Calculated properties

Task: estimate the PBEsol ΔSCF on r²SCAN geometries result for the complex formed by a substitutional F impurity at the O site and a substitutional Mg impurity at the Zn site (F_O–Mg_Zn) in indium gallium zinc oxide (P2/m) (Ga and Zn ordered in rows, charge +1, on the O site with 1 Zn at 1.98 Å and 3 In at 2.15 to 2.17 Å, atom: Mg with 4 O at 1.94 to 2.10 Å and 1 F at 2.03 Å, part of the defect) (remark: such values missed their lab check, which had only other elements; the frozen core may make Mg's shifts 10 to 20% too large).
Answer: core-level Mg 2p binding-energy shift (relative to Mg on Zn's site at charge 0) 0.56 eV

Task: estimate the HSE06 ΔSCF on r²SCAN geometries result for the complex formed by a substitutional Mg impurity at the Al site and an O-site vacancy (Mg_Al–V_O) in corundum (aluminum(III) oxide) (charge +1, atom: Mg with 5 O at 1.91 to 2.06 Å, part of the defect) (remark: such values missed their lab check, which had only other elements; the frozen core may make Mg's shifts 10 to 20% too large).
Answer: core-level Mg 2p binding-energy shift (relative to Mg on Al's site at charge -1) 1.44 eV

Task: estimate the r²SCAN ΔSCF result for the complex formed by a substitutional Mg impurity at the Ga site and an O-site vacancy (Mg_Ga–V_O) in β-gallium sesquioxide (C2/m) (charge +1, on the O site with 4 Ga at 1.87 to 2.08 Å and the Ga site with 6 O at 1.94 to 2.08 Å, atom: Mg with 5 O at 1.91 to 2.11 Å, part of the defect) (remark: such values missed their lab check, which had only other elements; the frozen core may make Mg's shifts 10 to 20% too large).
Answer: core-level Mg 2p binding-energy shift (relative to Mg on Ga's site at charge -1) 1.04 eV, initial-state part of the Mg 2p shift (relative to Mg on Ga's site at charge -1) 1.01 eV and final-state (screening) part of the Mg 2p shift (relative to Mg on Ga's site at charge -1) 0.03 eV

Task: estimate the HSE06 ΔSCF on r²SCAN geometries result for the complex formed by a substitutional Mg impurity at the Si site and a H interstitial (Mg_Si–H_i) in β-trisilicon tetranitride (charge -1, atom: Mg with 4 N at 1.91 to 2.03 Å, part of the defect) (remark: such values missed their lab check, which had only other elements; the frozen core may make Mg's shifts 10 to 20% too large).
Answer: core-level Mg 2p binding-energy shift (relative to Mg on Si's site at charge -2) 0.94 eV

Q: What does r²SCAN ΔSCF give for a substitutional Ga impurity at the Mg site (Ga_Mg) in magnesium monoxide (charge +1, atom: Mg with 6 O at 2.08 to 2.20 Å, 4.2 Å from the defect) (remark: such values missed their lab check, which had only other elements; the frozen core may make Mg's shifts 10 to 20% too large)?
A: The core-level Mg 2p binding-energy shift (relative to the perfect crystal) is 0.44 eV, the initial-state part of the Mg 2p shift (relative to the perfect crystal) is 0.45 eV and the final-state (screening) part of the Mg 2p shift (relative to the perfect crystal) is -0.01 eV.

Task: estimate the PBEsol ΔSCF on r²SCAN geometries result for the complex formed by a substitutional In impurity at the Zn site and a substitutional Mg impurity at the Zn site (In_Zn–Mg_Zn) in zinc monoxide (charge +1, atom: Mg with 4 O at 1.94 to 1.99 Å, part of the defect) (remark: such values missed their lab check, which had only other elements; the frozen core may make Mg's shifts 10 to 20% too large).
Answer: core-level Mg 2p binding-energy shift (relative to Mg on Zn's site at charge 0) 0.48 eV

Q: What does HSE06 ΔSCF on r²SCAN geometries give for a substitutional Mg impurity at the Ti site (Mg_Ti) in anatase (titanium(IV) oxide) (charge 0, atom: Mg with 6 O at 1.94 to 2.51 Å, part of the defect) (remark: such values missed their lab check, which had only other elements; metastable, as the same atoms form a lower defect; the frozen core may make Mg's shifts 10 to 20% too large)?
A: The core-level Mg 2p binding-energy shift (relative to Mg on Ti's site at charge -2) is 0.52 eV.

Task: estimate the HSE06 ΔSCF on r²SCAN geometries result for the complex formed by a substitutional Mg impurity at the In site and a substitutional Si impurity at the In site (Mg_In–Si_In) in bixbyite diindium trioxide (charge 0, on the In site with 6 O at 2.13 to 2.23 Å, atom: Mg with 5 O at 2.05 to 2.17 Å, part of the defect) (remark: such values missed their lab check, which had only other elements; the frozen core may make Mg's shifts 10 to 20% too large).
Answer: core-level Mg 2p binding-energy shift (relative to Mg on In's site at charge -1) 0.68 eV